Formula  Case  Theory  Zero point energy (ZPE) [eV]  Lowest harmonic vibrational wavenumber [cm⁻¹]  Highest harmonic vibrational frequency [cm⁻¹]
gaseous RuOF4⁺  doublet, cation of: tetrafluorooxoruthenium  ωB97X-D3(BJ)  0.387  101  1201